crystal, functional, remark, result
tetragonal SrTiN2(001) covered by monoclinic PbTi3O7(001), r2SCAN+rVV10, -, W_sep 1.70 J/m2; shortest interatomic distance across the interface 1.82 Å; interface dipole potential step ΔV 2.60 eV
Fm-3m YSe(100) on R-3 NaBiO3(0001), r2SCAN+rVV10, this method failed a lab check: work of separation, W_sep 4.96 J/m2
orthorhombic Sr2Ge(001) covered by orthorhombic PdS2(001), r2SCAN+rVV10, -, W_sep 1.13 J/m2; shortest interatomic distance across the interface 2.29 Å; interface dipole potential step ΔV 2.37 eV
P-1 In4Sn3O12(01-1) on Fm-3m HfO2(111), r2SCAN+rVV10, -, W_sep 2.34 J/m2; shortest interatomic distance across the interface 2.04 Å; interface dipole potential step ΔV -0.196 eV
I41md NbP(103) on P63mc CdSe(10-10), r2SCAN+rVV10, this method failed a lab check: work of separation, W_sep 0.672 J/m2
trigonal BaMg2Sb2(10-11) covered by cubic ZrC(100), r2SCAN+rVV10, this method failed a lab check: work of separation, W_sep 0.771 J/m2
inverse perovskite Ti3AlN(111) covered by face-centered cubic Au(111), r2SCAN+rVV10, -, W_sep 4.12 J/m2; shortest interatomic distance across the interface 2.69 Å; contact potential difference Φ(Au) − Φ(Ti3AlN) 0.529 eV
cubic MnS(100) covered by scheelite-type SrZnF4(112), r2SCAN+rVV10, -, W_sep 0.870 J/m2; shortest interatomic distance across the interface 1.99 Å; interface dipole potential step ΔV 0.290 eV
cubic InP(110) covered by orthorhombic Na3AgO2(110), r2SCAN+rVV10, -, W_sep 1.13 J/m2; shortest interatomic distance across the interface 2.07 Å; interface dipole potential step ΔV -2.70 eV
monoclinic In2Ge2O7(010) covered by trigonal SiTe2(0001), r2SCAN+rVV10, this method failed a lab check: work of separation, W_sep 0.516 J/m2
Pm-3m Sr3BiN(100) on P4/nmm WO3(001), r2SCAN+rVV10, -, W_sep 2.23 J/m2; shortest interatomic distance across the interface 2.04 Å; interface dipole potential step ΔV -4.32 eV
P-3m1 MgCl2(0001) on P6/mmm Li3N(10-10), r2SCAN+rVV10, -, W_sep 0.157 J/m2; shortest interatomic distance across the interface 2.71 Å; interface dipole potential step ΔV -0.304 eV
Pnnm NiSb2(110) on Im-3m W(110), r2SCAN+rVV10, -, W_sep 3.38 J/m2; shortest interatomic distance across the interface 2.58 Å; contact potential difference Φ(NiSb2) − Φ(W) -0.281 eV
Ia-3 Lu2O3(100) on I4/mmm Sr4P2O(001), r2SCAN+rVV10, -, W_sep 1.69 J/m2; shortest interatomic distance across the interface 2.35 Å; interface dipole potential step ΔV -1.17 eV
tetragonal Ag2BaGeS4(110) covered by α-Ga(111), r2SCAN+rVV10, this method failed a lab check: work of separation, W_sep 1.07 J/m2
"I4/mcm Ta2Si(101) on C2/m NbSb2(001), fit 2", r2SCAN+rVV10, -, W_sep 3.44 J/m2; shortest interatomic distance across the interface 2.51 Å; contact potential difference Φ(Ta2Si) − Φ(NbSb2) 0.349 eV
anosovite-type Ta3N5(110) covered by B2 TlCl(100), r2SCAN+rVV10, -, W_sep 0.504 J/m2; shortest interatomic distance across the interface 2.47 Å; interface dipole potential step ΔV -0.997 eV
antifluorite Ir2P(111) covered by hexagonal Ti(0001), r2SCAN+rVV10, -, W_sep 5.16 J/m2; shortest interatomic distance across the interface 2.32 Å; contact potential difference Φ(Ti) − Φ(Ir2P) -0.409 eV
trigonal La2O3(0001) covered by cubic SrTe(100), r2SCAN+rVV10, -, W_sep 0.744 J/m2; shortest interatomic distance across the interface 2.43 Å; interface dipole potential step ΔV 0.184 eV
cubic Ca(100) covered by cubic Ir(100), r2SCAN+rVV10, -, W_sep 3.63 J/m2; shortest interatomic distance across the interface 2.96 Å; contact potential difference Φ(Ir) − Φ(Ca) 2.86 eV
H-phase Ti2AlN(10-10) covered by hexagonal Zr(10-10), r2SCAN+rVV10, -, W_sep 2.79 J/m2; shortest interatomic distance across the interface 2.25 Å; contact potential difference Φ(Zr) − Φ(Ti2AlN) -0.269 eV
trigonal CaMg2As2(0001) covered by rhombohedral B(10-11), r2SCAN+rVV10, -, W_sep 1.83 J/m2; shortest interatomic distance across the interface 2.17 Å; interface dipole potential step ΔV 1.75 eV
anti-K2NiF4-type Ca4P2O(101) covered by tetragonal TeO2(110), r2SCAN+rVV10, -, W_sep 1.85 J/m2; shortest interatomic distance across the interface 2.20 Å; interface dipole potential step ΔV 0.976 eV
cubic Si(100) covered by layered perovskite Ca3Ti2O7(100), r2SCAN+rVV10, -, W_sep 1.66 J/m2; shortest interatomic distance across the interface 1.69 Å; interface dipole potential step ΔV -2.88 eV
rhombohedral InSe(0001) covered by trigonal Hf2N2S(0001), r2SCAN+rVV10, -, W_sep 0.282 J/m2; shortest interatomic distance across the interface 3.35 Å; interface dipole potential step ΔV 0.0369 eV
monoclinic Cu2SiSe3(010) covered by tetragonal CuAlS2(110), r2SCAN+rVV10, -, W_sep 1.25 J/m2; shortest interatomic distance across the interface 2.23 Å; interface dipole potential step ΔV -0.181 eV
low-pressure Mg3BN3(10-10) covered by 1T-PtTe2(0001), r2SCAN+rVV10, this method failed a lab check: work of separation, W_sep 0.599 J/m2
hexagonal GaN(11-20) covered by tetragonal Ta2Se(001), r2SCAN+rVV10, this method failed a lab check: work of separation, W_sep 0.425 J/m2
face-centered cubic Pd(100) covered by B2 NdZn(100), r2SCAN+rVV10, -, W_sep 4.28 J/m2; shortest interatomic distance across the interface 2.40 Å; contact potential difference Φ(NdZn) − Φ(Pd) -0.970 eV
cubic RbH(100) covered by 3C-Ag(100), r2SCAN+rVV10, this method failed a lab check: work of separation, W_sep 0.531 J/m2
film of Cu(111) on YVO4(110), r2SCAN+rVV10, this method failed a lab check: a work of adhesion's change between two substrates, W_sep 0.680 J/m2; adhesion energy W_ad (capped at twice the metal's surface energy) 0.684 J/m2; angle of contact 129 degrees
"tetragonal TaRu(110) covered by cementite-type Cr3C(010), fit 2", r2SCAN+rVV10, -, W_sep 5.67 J/m2; shortest interatomic distance across the interface 2.34 Å; contact potential difference Φ(Cr3C) − Φ(TaRu) -0.274 eV